DFT results

Crystal & Space group & System & Functional & Result & measured \\
\hline
MgCdSb4 & F222 & temperature: 600, bands: hse06, carriers: electrons, doping: 19 & AMSET without the carriers' screening of phonons (r2SCAN's bands fitted to HSE06's, with spin-orbit coupling) & POP share of the total electron scattering rate at 600 K (pure crystal) 87 %; polar optical phonon scattering rate of electrons in the pure crystal at 600 K 27.0 per ps; n-type electrical conductivity from AMSET at a carrier density of 10¹⁹ cm⁻³ and T = 600 K 316 S/cm; Seebeck coefficient calculated with AMSET at 600 K and an electron concentration of 10¹⁹ cm⁻³ -199 uV/K & - \\
Li3W2O7 & Cmc21 & - & r2SCAN+rVV10 & formation energy from the elements -2.3 eV atom⁻¹ & - \\
cubic FeCoNi6 & Fm-3m & - & DFT-r2SCAN & density 9.01 g/cm³; E_hull (compound itself excluded from the hull) 12 meV per atom; atomisation energy per atom 4.72 eV atom⁻¹; DOS at the Fermi level 0.79 per eV per atom & - \\
orthorhombic Ge2ON2 & Cmc2_1 & - & DFT-HSE06 & calculated band-gap energy 4.4 eV & - \\
orthorhombic Sr2CdBiAs & Cmc2_1 & - & r2SCAN+rVV10 & density 6.09 g/cm³; E_hull (compound itself excluded from the hull) 12 meV per atom; atomisation energy per atom 3.17 eV atom⁻¹ & - \\
orthorhombic AuGaS2 & Ibam & - & r2SCANh & calculated band-gap energy 1.7 eV & - \\
tetragonal BeAl2SiP4 & I-4 & (100) slab & DFT-r2SCAN & surface energy γ 1.4 J m-2 & - \\
trigonal KNaZnIn2O5 & P3m1 & - & DFT-r2SCAN & formation energy from the elements -1.8 eV atom⁻¹ & - \\
cubic LiPd2As & Fm-3m & (110) slab & DFT-PBEsol & work function Φ 4.2 eV & - \\
cubic Ni12Cu8Al3B6 & Fm-3m & - & DFT-r2SCAN & modulus of rigidity (G) 74 GPa; Young's modulus 198 GPa & - \\
orthorhombic Al2Ge2S7 & Pmn2_1 & - & Meep, on r2SCAN with the gap of HSE06 & polarization extinction ratio (PER) of the wire grid at 193 nm 42.9 dB; wire-grid transmission for the passed polarisation at 193 nm 18 % & - \\
Sb2Te & C2/m & - & rev-vdW-DF2 & average volume per atom 32 Å³/atom & - \\
CuSbTe2 & Pnma & temperature: 600, bands: hse06, carriers: holes, doping: 19 & strained cells' levels (r2SCAN, without spin-orbit coupling) & valence-band deformation potential 1.7 eV & - \\
cubic FeBe4Al & F-43m & - & DFT-PBEsol & total magnetic moment per atom 0.1 μ_B/atom & - \\
PaPo2Te3 & Cmcm & - & r2SCAN, intrinsic part, bands filled at 300 K & σ_SH (r2SCAN) 205 ħ/e S/cm; r²SCAN intrinsic SHC for a spin current polarized along its flow direction 171 ħ/e S/cm & - \\
MgAl2GeN4 & I-42m & temperature: 500 & DFT-r2SCAN & largest eigenvalue of κ_lat (r2SCAN, phonon BTE, T = 500 K) 49.40 W/mK; κ_L (avg., isotopically pure, 500 K, r2SCAN-BTE) 52.11 W/mK; proportion of heat-carrying phonon scattering due to four-phonon interactions in an r2SCAN BTE calculation at 500 K 3.2 %; cutoff MFP giving half of the total lattice thermal conductivity at 500 K by the BTE with the r2SCAN meta-GGA 85.8 nm; κ_lat along the a axis at 500 K from the phonon Boltzmann equation in r2SCAN 49.40 W/mK; b-axis lattice thermal conductivity at 500 K from the Boltzmann transport equation with r2SCAN 49.40 W/mK & - \\
tetragonal RbBaP & P-42_1m & - & r2SCAN+rVV10 & average volume per atom 41 Å³/atom & - \\
AlSi2P & R3m & - & HSE06 with spin-orbit coupling where it matters, averaged at 300 K, over all directions & HSE06 mean hole effective mass m_h* 0.67 m0 & - \\
zinc selenide & - & (110) slab & r2SCAN+rVV10 & surface energy γ 0.6 J m-2 & surface energy 0.6 J/m² ((110) face, fracture energy, fracture experiments) \\
BaSr2Be4Si4B4O21 & Pmn21 & - & DFT-r2SCAN & modulus of rigidity (G) 60 GPa; Young's modulus 142 GPa & - \\
rhombohedral Mg10N & R-3m & (10-17) slab & DFT-r2SCAN & work function Φ 3.6 eV & - \\
cubic Au2Si & Fm-3m & - & DFT-r2SCAN & total magnetic moment per atom 0.0 μ_B/atom & - \\
spinel MgRh2O4 & Fd-3m & wavelength: 193 & DFT-HSE06 & n(193 nm, HSE06) 2.64; Δn at 193 nm (HSE06 bands) 0.000 & - \\
In2S & P-3m1 & - & DFT-HSE06 & calculated band-gap energy 0.0 eV & - \\